DFT results

| Formula | Space group | System | Theory | Remark | Result |
|---|---|---|---|---|---|
| HgAu2SiSTe2Se | Cm, monoclinic | - | optPBE-vdW | - | direction-averaged hole mass mh (harmonic mean) 0.408 m₀ |
| Pb3Zn2S5 | C2/m | neutral Pb-on-Zn antisite, 30-atom cell, from the pure elements | DFT-LDA | doubtful: it includes the strain energy of another functional's geometry | ΔEf -0.30 eV |
| CdHgTe2 | Pnma | (001) surface, 18.0 Å film | HSE | - | ionisation energy 5.30 eV |
| PdZrSb | Pnma, orthorhombic | neutral Zr-on-Pd antisite defect, 24-atom cell, from the pure elements | GGA-PBEsol | - | ΔEf 1.26 eV |
| MoSTe | Imm2, orthorhombic | - | r2SCAN+rVV10 | - | volume 22.4 Å³/atom |
| Ir2In5 | C2/c | - | BEEF-vdW | - | mean density of states in a window of roughly ±0.4 eV centred on EF 0.295 states/eV per atom |
| Ag5SF4 | I4/m, tetragonal | - | r²SCAN | doubtful: it includes the strain energy of another functional's geometry | ΔEf -0.99 eV atom⁻¹ |
| Zn3BeTe4 | P-4m2, tetragonal | P-on-Te substitution (next to 2 Be and 2 Zn), 1 in 16 | HSE | - | theoretical largest gap near EF 2.570 eV; theoretical HOMO-LUMO energy gap ΔEHL 0.000 eV |
| Pd4Te(010) | Fdd2, orthorhombic | 6.6 Å film | TM | - | work function Φ 4.51 eV |
| PtBa6S5 | C2/m, monoclinic | neutral Ba vacancy (site 2 of 2), 36-atom cell, from the pure elements | MACE-MPA-0+D3(BJ) (machine-learned potential) | - | ΔEf 3.90 eV |
| PdMoHf4(110) | P4/mmm, tetragonal | 7.0 Å film | GGA-PBEsol | - | work function Φ 4.26 eV |
| Ni5Ge(100) | Cmmm, orthorhombic | 3.5 Å film | SevenNet-0 (machine-learned potential) | - | surface energy σ 1.80 J m-2 |
| Be4SeO7 | R3, rhombohedral | - | r²SCAN | - | theoretical VBM–CBM gap 3.42 eV |
| In4Cu5Ni3(10-10) | P-3m1, trigonal | 3.7 Å film | vdW-DF3-opt2 | - | work function Φ 4.35 eV |
| ordered Mg0.75Cd1.25Si | P-43m, cubic | - | DFT-LDA | - | theoretical VBM–CBM gap 0.00 eV |
| Pb4O2SBr2 | C2/m, monoclinic | - | SevenNet-0 (machine-learned potential) | - | softest optical mode frequency at q = 0 (negative if unstable) 39.14 1/cm |
| Ga2YLa(110) | P4/mmm, tetragonal | 5.1 Å film | optB88-vdW | - | mean density of states in a window of roughly ±0.2 eV centred on EF 0.892 states/eV per atom |
| double perovskite Ba2NaO6I | - | - | GGA-PBEsol | - | G_VRH 51.10 GPa; aggregate Young's modulus Y (VRH) 127.7 GPa; elastic tensor component C11 159.7 GPa; elastic tensor component C12 47.34 GPa; elastic tensor component C44 47.97 GPa; Voigt-Reuss-Hill Poisson ratio ν_VRH 0.249 |
| AlScGe(100) | P4/nmm, tetragonal | 7.7 Å film | DFT-LDA | - | work function Φ 3.89 eV |
| L12 GaFe3 | Pm-3m, cubic | In-on-Ga substitution, 1 in 8 | TM | - | mean density of states in a window of roughly ±0.4 eV centred on EF 0.564 states/eV per atom; spin polarization ratio near the Fermi energy -34.51 %; M_tot per cell 56.33 μB; maximum atom-resolved spin moment 2.409 μB |
| Hf3ScN2 | P-3m1, trigonal | neutral H interstitial, 36-atom cell | HSE | - | mean density of states in a window of roughly ±0.4 eV centred on EF 0.491 states/eV per atom |
| Bi3SbO2S4 | Cm, monoclinic | - | MACE-MPA-0 (machine-learned potential) | doubtful: it relaxed to a cell whose proportions differ from the given one's by over 8% | elastic Debye temperature θD 182.9 K |
| Ta2PtSe6 | - | neutral Ta vacancy in a sheet, 27-atom cell | r²SCAN | doubtful | work function Φ 5.25 eV |
| Pd3SrP | Pm, monoclinic | C-on-P substitution, 1 in 6 | HSE | - | mean density of states in a window of roughly ±0.4 eV centred on EF 0.295 states/eV per atom |
| AuCo3Sb12 | R-3, rhombohedral | neutral Au-on-Sb antisite defect (next to 2 Co), 32-atom cell | r2SCAN+rVV10 | - | mean density of states in a window of roughly ±0.4 eV centred on EF 0.329 states/eV per atom |
| BeY3CrS7 | P63 | Br substituting for S (site 2 of 3), 1 in 14 | TASK | not the ground state | theoretical largest gap near EF 0.750 eV; theoretical HOMO-LUMO energy gap ΔEHL 0.446 eV |
| HfBi2CaO6 | R3, rhombohedral | Sb-on-Bi substitution (site 2 of 2), 1 in 6 | GGA-PBEsol | - | energy of substitution 0.15 eV |
| Cu5Pt2Ge(100) | Pbam, orthorhombic | 10.5 Å film | GGA-PBEsol | - | surface energy σ 1.84 J m-2 |
| ZnNiPt2 | P4/mmm, tetragonal | Ag-on-Ni substitution, 1 in 8 | GGA-PBEsol | - | mean density of states in a window of roughly ±0.4 eV centred on EF 0.906 states/eV per atom; spin polarization ratio near the Fermi energy -13.74 %; M_tot per cell 4.853 μB; maximum atom-resolved spin moment 0.604 μB |
| YbPd2Si | Pnma | (010) surface, 3.4 Å film | optPBE-vdW | - | work function Φ 4.73 eV |
| CsVCl6 | F-43m | (110) surface, 17.7 Å film | HSE | - | mean nearest-neighbour (NN) spacing 2.411 Å; slab thickness between the outermost nuclei 17.93 Å; shortest interatomic distance d_min 2.203 Å |
| rock-salt tantalum carbide | Fm-3m, cubic | Cu-on-Ta substitution, 1 in 16 | vdW-DF2 | - | mean density of states in a window of roughly ±0.4 eV centred on EF 0.336 states/eV per atom |